DFT results

Q: What does r²SCAN+D3(BJ) give for phosphorus at the selenium position (P_Se) in Sb4SeTe5 (No. 160) (on 1 of 4 sublattice sites)?
A: The substitution energy is 1.14 eV.

Q: What does r²SCAN+SOC give for tin at the indium position (Sn_In) in HfPdIn (No. 157) (on 1 of 9 sublattice sites) (remark: doubtful: it includes the strain energy of another functional's geometry)?
A: The substitution energy is 0.01 eV.

Q: What does rVV10 give for iron at the nickel position (Fe_Ni) in NiGe (No. 129) (on 1 of 16 sublattice sites) (remark: doubtful: it includes the strain energy of another functional's geometry)?
A: The substitution energy is 0.40 eV.

Task: estimate the hybrid DFT (HSE06) result for iridium at the strontium position (Ir_Sr) (6-fold site) in Sr3SiO5 (No. 130) (on 1 of 12 sublattice sites).
Answer: substitution energy 7.27 eV